a (010)-oriented orthorhombic Ti3CN2 surface [Immm] (film thickness 6.3 Å) was studied in LDA, where its average DOS within approximately ±0.2 eV of the Fermi level equals 0.306 states/eV per atom.